{"formula": "alpha-Al₂O₃", "case": "interstitial Cu, charge +2, spin 1/2, about Ci symmetry, nucleus: Al with 6 O at 1.81 to 1.99 Å and 1 Cu at 2.25 Å, 2.25 Å from the atom with the most spin, mean of 2 alike", "xc": "DD-PBE0 on HSE06 geometries", "quadrupole coupling constant CQ(²⁷Al) [MHz]": -1.58, "atomic spin population (Voronoi partitioning) [electrons]": -0.003}
{"formula": "wurtzite AlN", "case": "substitutional Si impurity at the N site, charge +2, spin 3/2, about C3v symmetry, nucleus: Al with 4 N at 1.85 to 1.94 Å and 1 Al at 2.61 Å, 4.6 Å from the atom with the most spin, mean of 3 alike", "xc": "HSE06", "remark": "the sign means little, as η is near 1", "quadrupole coupling constant CQ(²⁷Al) [MHz]": -8.08, "EFG asymmetry (Vxx − Vyy)/Vzz": 0.93}
{"formula": "tetragonal SrTiO3", "sg": "I4/mcm", "case": "Al on Ti's site, charge 0, spin 1/2, about C1 symmetry, nucleus: Al with 6 O at 1.88 to 1.95 Å, part of the defect, 1.92 Å from the atom with the most spin", "xc": "PBEsol on HSE06 geometries", "remark": "this charge is never the stable one; some of the distortion may be the host's own", "quadrupole coupling constant CQ(²⁷Al) [MHz]": 2.86, "atomic spin population (Voronoi partitioning) [electrons]": -0.005}
{"formula": "wurtzite GaN", "sg": "P6₃mc, no. 186", "case": "Ga vacancy neighboring a substitutional Al impurity at the Ga site, charge -2, spin 1/2, about C1 symmetry, nucleus: Al with 4 N at 1.80 to 1.92 Å, part of the defect, 3.88 Å from the atom with the most spin", "xc": "DD-PBE0 on HSE06 geometries", "quadrupole coupling constant CQ(²⁷Al) [MHz]": -9.22, "atomic spin population (Voronoi partitioning) [electrons]": -0.001}